According to PET-OMAD-S (machine-learned potential), Sr2Zn3Al5 (P-4m2) (-1.5% biaxial strain in the (110) plane) has an E$_{strain}$ of 3.172 meV per atom and a mean biaxial stress (tension positive) of -1.711 GPa.
According to CHGNet 0.3.0+D3(BJ) (machine-learned potential), SeO2 (Pmc21) (+2% biaxial strain in the (010) plane, other dimensions held) (remark: doubtful: it relaxed to a cell whose proportions differ from the given one's by over 8%) has an E$_{strain}$ of 2.808 meV per atom and a mean biaxial stress (tension positive) of 1.297 GPa.
According to DFT (PBEsol), KBa$_{2}$BiO$_{5}$ (Immm, No. 71) (-1.5% biaxial strain in (010), no Poisson relaxation) has an E$_{strain}$ of 5.643 meV per atom and a mean biaxial stress (tension positive) of -3.358 GPa.
According to MACE-MPA-0 (machine-learned potential), BeCdZnSe$_{3}$ (Imm2, No. 44) (ε_[010] = -2.4%, uniaxial) has an E$_{strain}$ of 3.267 meV per atom and a uniaxial tensile stress (negative in compression) of -1.883 GPa.
According to r2SCAN meta-GGA, aluminum tetraoxycarbide (Al$_{4}$CO$_{4}$) (Cmc2$_{1}$, No. 36) ((001)-plane biaxial strain: -1%) has an E$_{strain}$ of 2.093 meV per atom and a mean biaxial stress (tension positive) of -2.664 GPa.
At the MACE-MPA-0 (machine-learned potential) level, MnHg$_{3}$Se$_{4}$ (P$\bar{4}$3m, No. 215) ((111)-plane biaxial strain: +1%) shows an E$_{strain}$ of 1.272 meV per atom and a mean biaxial stress (tension positive) of 0.689 GPa.
At the DFT (PBEsol) level, beta-lead dioxide (P4$_{2}$/mnm, No. 136) (+4.5% [001]/[110] shear strain) shows an E$_{strain}$ of 3.939 meV per atom and a shear stress of 1.973 GPa.
According to r²SCAN+D3(BJ), laitakarite (Bi$_{4}$Se$_{3}$) (ε_[0001] = -1.2%, uniaxial) has an E$_{strain}$ of 0.359 meV per atom and a uniaxial tensile stress (negative in compression) of -0.316 GPa.
According to r2SCAN meta-GGA, scandium(III) telluride (Sc$_{2}$Te$_{3}$) (Fddd, No. 70) (+3.6% [100]/[001] shear strain) has an E$_{strain}$ of 3.593 meV per atom and a shear stress of 1.052 GPa.
According to DFT (PBEsol), HfZrNi$_{2}$Au (Cmmm, No. 65) (+2% biaxial strain in (001), no Poisson relaxation) has an E$_{strain}$ of 14.17 meV per atom and a mean biaxial stress (tension positive) of 7.043 GPa.
At the vdW-DF2 level, cubic potassium tantalate (+2.25% [110]/[001] shear strain) shows an E$_{strain}$ of 2.048 meV per atom and a shear stress of 2.154 GPa.
According to PET-OMat-S (machine-learned potential), SrCu$_{2}$Se$_{4}$ (I4$_{1}$/a, No. 88) (+3.6% biaxial strain in (001), no Poisson relaxation) has an E$_{strain}$ of 18.40 meV per atom and a mean biaxial stress (tension positive) of 2.993 GPa.